Simulation summary

When BiIn3Te6 [#11] is calculated with r2SCAN+rVV10, the Pugh's ratio B/G is 2.30, the longitudinal acoustic velocity is 2.44 km s⁻¹, the transverse sound velocity is 1.28 km s⁻¹, the average sound speed v_avg is 1.43 km s⁻¹, the characteristic Debye temperature Θ is 133 K and the glass limit of κ_lat is 0.27 W/m·K. We ran r²SCAN on VFeRu [P-3m1] and found that its volume magnetization μ0M is 0.85 T and its P(EF) is 25 %.